Formula & Space group & System & Functional & Theoretical VBM–CBM gap [eV] & experiment \\
\hline
Y$_4$Au$_3$Sb & I4/mmm & lattice fixed to that of Ca$_4$Au$_3$Sb & HSE12s & 0.0 & - \\
α-cobalt metal & P6$_3$/mmc & [1$\bar{1}$00] axis strained by -2.4%, remaining dimensions unchanged & HISS & 0.0 & unstrained Co (P63/mmc): band gap 0 eV (a metal, no gap) \\
Hf$_4$Pt$_3$Pd & Pm & - & PBEsol & 0.0 & - \\
TaNiCo$_4$ & F$\bar{4}$3m & - & r2SCAN & 0.0 & - \\
Rb$_2$MnI$_6$ & Fm$\bar{3}$m & lattice fixed to that of K$_2$MnI$_6$ & MS1 & 0.2 & - \\
Cd$_4$GeSiO$_8$ & P2/m & lattice fixed to that of Cd$_4$SnSiO$_8$ & HSE06 & 2.0 & - \\
PtZrSe$_3$Te & Pm & lattice fixed to that of HfZrSe$_3$Te & r2SCAN+rVV10 & 0.0 & - \\
Ru$_4$Cu & I4/m & - & PBEsol+DMFT & 0.0 & - \\